First-principles data

the metal-to-metal interface of fcc Cu(001) with an interfacial F dose of 7 × 10¹⁴ at/cm² (lower layer first, close-packed rows parallel) was studied in PBEsol + Landauer transport (remark: the same calculation in r2SCAN missed its lab check on sharp joins of pure metals; an idealized interface), where its areal resistance equals 0.620 fΩ m², its average probability of electron reflection equals 40.8 % and its Landauer conductance per unit cross-sectional area equals 0.6587 ×10¹⁵ S/m². the third intermediate in the aqueous cleavage of the Si-N bond of Si(NH2)2-NH in the ring Si(NH2)2NH(SiH2NH)2 (a cluster model of silicon nitride) by HF2⁻ (3 further explicit waters, etchant at 1 mol/L, associative path; at this point: adduct) was studied in B3LYP-D4/C-PCM, where its distance between the central Si and the leaving N equals 2.056 Å, its internuclear separation R(Si–F) of the new bond equals 1.726 Å and its angle θ between the newly formed bond and the bond to the leaving group (LG) equals 176 degrees. CCN(a) → CN(a) + C(a), NiAl(110), Al/Ni termination was studied in rev-vdW-DF2, where its d(C–C) at the saddle point for the bond being cleaved equals 1.90 Å, its magnitude of the imaginary vibrational wavenumber at the saddle point, slab kept rigid equals 405 cm^-1, its Bader charge on the adsorbate in the transition state (net) equals -1.96 e and its zero-point energy correction to the forward activation energy equals -0.06 eV. 2H-WSe$_2$:V (P63/mmc, [V] = 5.0×10²⁰ cm⁻³, 3.12% of W sites) (bulk layered host at its undoped r2SCAN+rVV10 lattice constants, regularly spaced neutral dopants, without spin-orbit effects) was studied in r²SCAN on r²SCAN+rVV10 geometries (remark: not checked against measurements; the sampled k-points may miss some valleys), where its E$_{VBM}$ − E$_F$ of the pure host at equal hole concentration with a homogeneous compensating background charge equals 0.257 eV. Within rev-vdW-DF2, the reaction PH2* → PH* + H* on Si-terminated IrSi(011) (axes b < a < c) (remark: not checked against measurements) is found to have a reaction energy relative to isolated adsorbed species, without coadsorbate interactions of -0.13 eV. Within RPBE + dilute-defect thermodynamics with r²SCAN vibrations, the Y self-interstitial in YSi (space group Cmcm, orthorhombic) (most stable open-site configuration found, dumbbells excluded) (remark: not checked against measurements) is found to have a log₁₀ of the thermal-equilibrium defect concentration per lattice site at 400 °C at exact stoichiometry of -46.2, a log10 of the equilibrium defect concentration per lattice site at 400 °C with 0.2 at.% excess Si of -53.3 and a log10 of the equilibrium defect concentration per lattice site at 400 °C with 0.2 at.% excess Y of -34.8. Within r²SCAN-D4//PBE0-D3(BJ), the gas-phase reaction CrO2(OtBu)2 → CrO2(OtBu) + OtBu (remark: not checked against measurements) is found to have an enthalpy of bond dissociation at 298 K of 336.0 kJ mol⁻¹. The reaction Si-Si + NH3 → Si-NH2 + H-Si of one molecule with one Si-Si bond in hydrogenated amorphous silicon carbide (a-SiC:H, 42 at.% H, Si$_{40}$C$_{44}$H$_{60}$ cell) (at one 2.31 Å bond picked as typical, with the attacked Si bonded to 1 H, 2 C and 1 Si, and the leaving Si to 2 C and 2 Si at angles of 103°, 113° and 114° to the bond, at the transition state) was studied in r²SCAN+rVV10 (remark: the glass is a bond-switching model; other bonds change too), where its q$_{Bader}$(attacked Si) equals 2.74 e, its partial charge (Bader) on the leaving Si equals 1.62 e, its q$_{Bader}$(N of the molecule) equals -1.37 e and its q$_{Bader}$(transferred H) equals -0.45 e. Within transition-state theory on RPBE//r²SCAN+rVV10, the etch step (*CH2)2(*O)SiF + HCl(g) → (*CH2)(*O)SiClF + *CH3 (HCl breaking the Si-C back bond; CH2 in place of two of the site's O neighbours) on α-cristobalite SiO$_2$(101) with a single-silanol density of 4.9 × 10^14 cm⁻² (1.63 nm² supercell) (remark: r2SCAN+rVV10 missed its lab check on barriers) is found to have a common logarithm of the reaction frequency per free site in s⁻¹ at 25 °C, gas supplied at 1 Torr of -30.4, a common logarithm of the reaction frequency per free site in s⁻¹ at 250 °C, gas supplied at 1 Torr of -16.4, a common logarithm of the reaction frequency per free site in s⁻¹ at 600 °C, gas supplied at 1 Torr of -8.9 and a log10 k$_{ads}$→TS (s⁻¹) at 25 °C, adsorbed state as reactant of -22.6. Within DFT (r2SCAN), low-density amorphous InGaZnO$_4$ (5.53 g/cm³) with one O atom replaced by Cl (E$_F$ = E$_C$, μ = ½E(Cl$_2$) and ½E(O$_2$), site with original d(O–Ga) = 1.86 Å, d(O–Zn) = 1.96 Å, d(O–In) = 2.11 Å) (remark: a learned potential made the glass; not checked against measurements; one site in one model; in a larger cell the conduction band may take its electrons) is found to have a defect formation energy, q = -1 of 1.73 eV. Within DFT (PBEsol), face-centered cubic Rh (remark: not checked against measurements) is found to have a spin-summed Fermi surface area of 95.1 Å⁻², a Fermi velocity averaged over the Fermi surface of 6.88 ×10⁵ m/s and an electronic density of states at the Fermi energy, N(E$_F$) of 1.24 states/(eV atom). Within rev-vdW-DF2, CCHC adsorbed on Ru(0001) precovered with 3.9 CN per nm² (1.02 nm² cell) (remark: this method missed its lab check on clean surfaces; the layer rearranges into a higher form than its reference, and a lower one may exist) is found to have a formation energy relative to CH$_4$(g) and H$_2$(g) of 3.76 eV and an adsorption energy difference from the bare surface (positive if weaker) of 0.49 eV. a 2-atom Rh cluster on β-Si3N4(10-10) with 4.5 NH2 and 4.5 NH per nm² (lowest form found, unreacted with the surface) was studied in r²SCAN+rVV10 (remark: this method missed its lab check; may include a change of the surface itself; an atom lies within the surface), where its formation energy per atom relative to the bulk metal equals 3.39 eV and its E$_b$/n relative to isolated gas-phase atoms (positive = bound) equals 2.40 eV. 2L MoSe$_2$ (3R, AbA/BcB) (P$_⊥$ = 2 GPa, sites bottom → top, anions uppercase) was studied in optB86b-vdW (remark: not checked against measurements), where its vacuum-aligned VBM (upper-side vacuum) equals -5.184 eV and its E$_{CBM}$ w.r.t. the vacuum above the top surface equals -4.160 eV. CHOH adsorbed on Mo(110) already carrying 8.9 Cl adatoms per square nanometre (supercell area of 1.12 nm²) was studied in rev-vdW-DF2, where its d(C_ads–Mo_surf), shortest equals 2.20 Å, its d(H_ads–Mo_surf), shortest equals 1.85 Å, its r(C–H) within the adsorbate equals 1.20 Å, its r(C–O) within the adsorbate equals 1.39 Å and its r(O–H) within the adsorbate equals 0.98 Å. An O atom (bonded to 2 In and 2 Zn; 2.88 Å from the defect) at interstitial H (charge +1; as a hydroxyl; nearest metals Zn at 2.4 Å, Zn at 2.6 Å, Zn at 2.9 Å, In at 2.9 Å and In at 3.4 Å) in amorphous indium gallium zinc oxide with an atomic ratio of In:Ga:Zn = 1:1:2 was studied in LAK on r²SCAN geometries (remark: such values missed their lab check; a learned potential made the glass; the sign means little, as η is near 1), where its C_Q(¹⁷O) equals -1.67 MHz. InMo$_6$S$_8$ (space group R$\bar{3}$, rhombohedral) (cell and coordinates from the r²SCAN meta-GGA) was studied in HSE06 + Boltzmann transport with a constant relaxation time (remark: the same calculation in r2SCAN missed its lab check on Hall coefficients for a constant mean free path; the mean Hall coefficient's sign depends on the scattering that is assumed), where its low-field ordinary Hall constant at 295 K for a field applied along the a direction (positive if hole-like) equals 4.07 ×10⁻¹⁰ m³/C, its ordinary weak-field Hall coefficient at 295 K with the field along the c axis (negative for electron-like carriers) equals 17.1 ×10⁻¹⁰ m³/C and its orientationally averaged weak-field ordinary Hall coefficient at 295 K equals 8.40 ×10⁻¹⁰ m³/C. The As-H pair (As$_{\mathrm{N}}$–H$_{\mathrm{i}}$) in wurtzite GaN (space group P6$_3$mc, hexagonal) (total spin moment of 1 μB in the 0 charge state and 0 μB in the -1 charge state, with a metastable structure in the 0 charge state) was studied in DD-r²SCAN (remark: one charge is never the lowest (negative U); such values missed their lab check), where its vertical emission energy for radiative capture of an electron by the defect in charge state 0 equals 0.84 eV, its vertical photoionization energy for electron emission from charge state -1 equals 2.33 eV, its E$_{em}$^vert (h⁺ capture, initial q = -1) equals 1.36 eV and its E$_{opt}$ (vertical), hole photoionization to the valence band from charge 0 equals 2.85 eV. Within rev-vdW-DF2, an ordered monolayer of the phosphonic acid C4H11O3P (R-PO(OH)2 → RPO3* + H2, R = butyl) on clean cobalt (0001) surface (remark: not checked against measurements; a small difference, which magnifies errors) is found to have a ΔE per added molecule (3.17 → 3.81 molecules/nm², ΔE < 0 favorable) of 0.8 eV and a ΔE per added molecule (3.81 → 4.76 molecules/nm², ΔE < 0 favorable) of -3.7 eV. SiHMe3 adsorbed on Si(100)-(2×1), with one NH2 and one H on each dimer, and every NH2 on the same side of the row (molecular adsorbate, areal density 0.85 nm⁻²) was studied in HSE06-D3//r²SCAN+rVV10 (remark: not checked against measurements), where its adsorption energy (negative if bound) equals -0.47 eV. Within ωB97M-V//ωB97X-D3(BJ), gaseous Ni(CO)3(PF3) (name: tricarbonyl(trifluorophosphine)nickel) is found to have an energy of the optimised cation relative to the vertically ionised molecule of -0.70 eV. cyclo[CCCHCHCH]* to CHCHCHCC* over Si-terminated CoSi$_2$(111) was studied in rev-vdW-DF2 (remark: not checked against measurements), where its reaction energy relative to isolated adsorbed species, without coadsorbate interactions equals 0.66 eV. Within r²SCAN on r²SCAN+rVV10 geometries, the reaction Si-CH3 + HF → Si-F + CH4 of one molecule with one Si-CH3 bond in hydrogenated amorphous silicon carbonitride (SiCN:H) with 39% H (modelled as Si36N22C28H54) (at one 1.87 Å bond picked as typical, with the attacked Si bonded to 2 N and 2 C, and the leaving C to 3 H and 1 Si at angles of 107°, 111° and 115° to the bond) (remark: not checked against measurements; the glass is a bond-switching model) is found to have an insertion energy of the intact molecule from the gas phase to a site beside the bond in the empty glass of 0.44 eV. In experiments on MgAuSn (F-43m), a = 6.41 Å (filled zinc blende type). half-Heusler MgAuSn (space group F-43m) was studied in DFT (PBEsol), where its a-axis lattice constant equals 6.420 Å. Within DFT-LDA, HfO$_2$:(Y,Nb) in the polar Pca2₁ phase, on 6.25% and 6.25% of cation sites respectively (zero external stress, single Hf$_{28}$Y$_2$Nb$_2$O$_{64}$ SQS cell, lowest-lying free (unconstrained) switching path found, 32-f.u. cell) (remark: not checked against measurements) is found to have a polarization switching barrier of 55.1 meV per formula unit. GeCl4 adsorbed on clean (100) surface of Si$_{0.5}$Ge$_{0.5}$ with p(2×2) ordering of buckled dimers (lateral cell area 1.22 nm², under 10 Pa of gas) was studied in transition-state theory on optB88-vdW//r²SCAN+rVV10 (remark: not checked against measurements; one random arrangement of the alloy), where its base-10 logarithm of the equilibrium fractional coverage of the intact adsorbate at 250 °C, without reactions equals -6.9. Within DD-r²SCAN, substitutional Cr in diamond-cubic Ge (space group Fd$\bar{3}$m, cubic) (ground-state structure at each charge state q) is found to have a lowest eigenvalue of the elastic dipole tensor in charge state -2, with the Fermi level at the VBM (positive for lattice expansion) of -0.8 eV, an intermediate principal value of the force dipole tensor (elastic dipole, positive for dilation of the crystal) in the -2 charge state, E$_F$ at the valence band top of 5.5 eV and a largest principal value of the elastic dipole tensor in charge state -2 with the Fermi level at the VBM (positive for lattice expansion) of 5.5 eV. Ti8C5 (space group R-3m) (r2SCAN structure) was studied in PBEsol + Boltzmann transport with a constant relaxation time (remark: the same calculation in r2SCAN missed its lab check on Hall coefficients for a constant mean free path), where its low-field ordinary Hall constant at 295 K for a field applied along the a direction (positive if hole-like) equals 8.33 ×10⁻¹⁰ m³/C, its ordinary weak-field Hall coefficient at 295 K with the field along the c axis (negative for electron-like carriers) equals -0.933 ×10⁻¹⁰ m³/C and its orientationally averaged weak-field ordinary Hall coefficient at 295 K equals 5.24 ×10⁻¹⁰ m³/C. Within PBEsol on r²SCAN+rVV10 geometries, a freestanding (110)-oriented rutile TiO$_2$ (P42/mnm) film 4 cation layers thick (2×1 supercell, 2 HCl adsorbed on each surface per 38 Å² cell) (remark: not checked against measurements; sensitive to the arrangement of H) is found to have an absolute vacuum-level difference between the two surfaces of 0.02 eV. Within scalar-relativistic ωB97M-V, the isolated neutral Na–Se diatomic system (lowest electronic state found, relative to the separated-atom limit) (remark: not checked against measurements) is found to have an interaction energy at a separation of 0.5 Å of 763.6 eV, an interaction energy at a separation of 0.6 Å of 448.7 eV, an interaction energy at a separation of 0.7 Å of 265.1 eV, an interaction energy at a separation of 0.8 Å of 156.9 eV, an interaction energy at a separation of 0.9 Å of 95.64 eV and an interaction energy at a separation of 1 Å of 60.49 eV. Within r²SCAN-D4//ωB97X-D3(BJ), the production of NiPr$_2$⁻ plus SiH$_3$ by dissociative attachment of a free electron to vapor-phase SiH$_3$(NiPr$_2$) (remark: not checked against measurements) is found to have a 0 K thermochemical limit for the reaction of 2.71 eV. undoped tetragonal HfO$_2$ (P42/nmc) with charge-uncompensated vacancies on 3.12% of O sites (pseudomorphic to the polar phase's (111) plane biaxially strained by -2%, adopting its own minimum-energy orientation, Hf$_{32}$O$_{62}$ cell) was studied in r²SCAN+rVV10 (remark: not checked against measurements; the tetragonal cell is distorted, and is tetragonal only on average), where its orientationally averaged ε$_∞$ equals 4.97.